First-principles data

crystal	space group	system	functional	remark	result
Al2Ga2SbAs3	No. 160	+4.5% biaxial strain in the (11-20) plane, other dimensions held	GGA-PBEsol	-	energy relative to the unstrained cell 42.88 meV/atom; mean in-plane stress, positive in tension 5.753 GPa
Nb2CO	P-6m2	+3% shear strain between [11-20] and [1-100]	CHGNet 0.3.0 (machine-learned potential)	-	energy relative to the unstrained cell 1.692 meV/atom; shear stress 1.430 GPa
3C-silicon carbide	No. 216	-1% biaxial strain in the (111) plane	rSCAN	-	energy relative to the unstrained cell 4.528 meV/atom; mean in-plane stress, positive in tension -6.481 GPa
NbZrCN	P4/mmm	-0.5% uniaxial strain along [100]	r²SCAN	doubtful: it includes the strain energy of another functional's geometry	energy relative to the unstrained cell 1.716 meV/atom
η-Sn4Au	No. 68	+0.8% biaxial strain in the (010) plane	GGA-PBE	doubtful	energy relative to the unstrained cell 0.483 meV/atom
TiN (titanium nitride)	-	+1.5% uniaxial strain along [111], other dimensions held	MEAM (force field)	-	energy relative to the unstrained cell 3.135 meV/atom; uniaxial stress, positive in tension 6.962 GPa
HfTiO4	I-4m2	-1% biaxial strain in the (100) plane	SevenNet-0 (machine-learned potential)	-	energy relative to the unstrained cell 2.529 meV/atom; mean in-plane stress, positive in tension -3.110 GPa
NbTaLi2O6	No. 148	-3% uniaxial strain along [11-20]	PET-MAD-S 1.6 (machine-learned potential)	-	energy relative to the unstrained cell 6.459 meV/atom; uniaxial stress, positive in tension -6.528 GPa
La2YLuO6	P3m1	-1% biaxial strain in the (0001) plane	SevenNet-l3i5 (machine-learned potential)	-	energy relative to the unstrained cell 2.171 meV/atom; mean in-plane stress, positive in tension -2.363 GPa
InGa3O6	Cm	-2.4% biaxial strain in the (100) plane	GGA-PBEsol	-	energy relative to the unstrained cell 3.580 meV/atom; mean in-plane stress, positive in tension -0.818 GPa
Sn3ScSi4	No. 221	+1.5% biaxial strain in the (001) plane, other dimensions held	GFN1-xTB (tight binding)	-	energy relative to the unstrained cell 7.942 meV/atom; mean in-plane stress, positive in tension 4.388 GPa
GeSn5N8	No. 216	-1.5% uniaxial strain along [001]	PET-OMat-S (machine-learned potential)	-	energy relative to the unstrained cell 1.783 meV/atom; uniaxial stress, positive in tension -2.902 GPa
VTiHf2O8	No. 3	+2.4% uniaxial strain along [010], other dimensions held	MACE-MPA-0 (machine-learned potential)	-	energy relative to the unstrained cell 6.077 meV/atom; uniaxial stress, positive in tension 6.139 GPa
alpha-magnesium antimonide	-	-1% biaxial strain in the (11-20) plane	r²SCAN	-	energy relative to the unstrained cell 1.387 meV/atom; mean in-plane stress, positive in tension -0.846 GPa
ZrS2	P21/c	+2.4% biaxial strain in the (001) plane	GFN1-xTB (tight binding)	-	energy relative to the unstrained cell 7.701 meV/atom; mean in-plane stress, positive in tension 2.504 GPa
WN2	P-6m2	-1% uniaxial strain along [1-100]	optB88-vdW	-	energy relative to the unstrained cell 1.556 meV/atom; uniaxial stress, positive in tension -5.175 GPa
cristobalite-like boron phosphate	-	+2.25% biaxial strain in the (001) plane	MACE-MPA-0+D3(BJ) (machine-learned potential)	-	energy relative to the unstrained cell 2.383 meV/atom; mean in-plane stress, positive in tension 1.635 GPa
VNbTi2O8	No. 47	+1% biaxial strain in the (100) plane	SevenNet-0 (machine-learned potential)	-	energy relative to the unstrained cell 1.833 meV/atom; mean in-plane stress, positive in tension 2.657 GPa
YNbO4	P2/c	+2% biaxial strain in the (010) plane, other dimensions held	RPBE	-	energy relative to the unstrained cell 11.26 meV/atom; mean in-plane stress, positive in tension 6.703 GPa
Al6P5As	No. 156	+1% biaxial strain in the (0001) plane	GGA-PBEsol	-	energy relative to the unstrained cell 2.253 meV/atom; mean in-plane stress, positive in tension 1.775 GPa
CuSb4AlTe8	C2/m	+1% uniaxial strain along [010]	rev-vdW-DF2	-	energy relative to the unstrained cell 0.435 meV/atom; uniaxial stress, positive in tension 0.492 GPa
monoclinic silver carbonate	-	-0.8% uniaxial strain along [010]	r²SCAN	-	energy relative to the unstrained cell 0.271 meV/atom; uniaxial stress, positive in tension -0.768 GPa
AlN (aluminum nitride)	-	+1% biaxial strain in the (0001) plane	r2SCAN+D3(BJ)	-	energy relative to the unstrained cell 2.915 meV/atom; mean in-plane stress, positive in tension 4.760 GPa
AgMo6S8 Chevrel phase	-	+1.5% uniaxial strain along [1-100]	PET-MAD-S 1.6 (machine-learned potential)	-	energy relative to the unstrained cell 0.408 meV/atom; uniaxial stress, positive in tension 0.526 GPa